Calculated properties

an O vacancy with Mg in place of Hf beside it near the interface of amorphous HfO2 on amorphous SiO2, 1.2 Å into the amorphous HfO2 from interface 1; HSE (remark: one site in one model); net spin moment, q = -2 0.00 μ_B